Calculated properties

| Formula | Symmetry | Case | Functional | Result |
|---|---|---|---|---|
| Ru3Ga | Pm-3m | - | r2SCAN meta-GGA | single-crystal elastic constant C44 75.42 GPa; ν (Hill average) 0.410; longitudinal acoustic velocity (polycrystalline average) 5.411 km s⁻¹; aggregate shear-wave velocity V_S 2.114 km s⁻¹; Debye temperature Θ_D from the average sound velocity 297.5 K |
| C26H12F2N2O4 | P21/c | - | HSE06+D3 | theoretical direct band gap 2.530 eV |
| ordered W0.25Mo0.75Se2 | P-6m2 | - | DFT-LDA | formation energy from the elements -0.71 eV/atom |
| ordered In0.5Al0.5Sb | P63mc | - | r2SCAN+D3(BJ) | formation energy from the elements 0.00 eV/atom |
| CSe2 | P42/mnm | at 2 GPa | rVV10 | theoretical bandgap 1.36 eV |
| Hf3NbC2N2 | R3m | on the lattice of Ti3NbC2N2 | HSE06 hybrid DFT | theoretical bandgap 0.00 eV |
| Ga4AlInN6 | R3 | +2% biaxial strain in the (11-20) plane | HSE06 hybrid DFT | theoretical direct band gap 2.728 eV; energy relative to the unstrained structure 10.57 meV atom⁻¹; mean in-plane stress σ_∥ (positive = tensile) 7.159 GPa |
| MgScRhPt | P-42m | - | LAK | near-Fermi-level density of states (DOS, window half-width ≈ 0.4 eV) 0.334 states/eV per atom |